Task: estimate the DFT-r2SCAN result for the yttrium aluminum sulfide Y7AlS5 (space group Cmcm).
Answer: electrons per atom (filled shells, Y 4d) 2.1, electrons per atom (filled shells, Al 3p) 2.5, band centre from the Fermi level (filled shells, Al 3p) -1.58 eV, electrons per atom (filled shells, S 3p) 4.6 and band centre from the Fermi level (filled shells, S 3p) -5.39 eV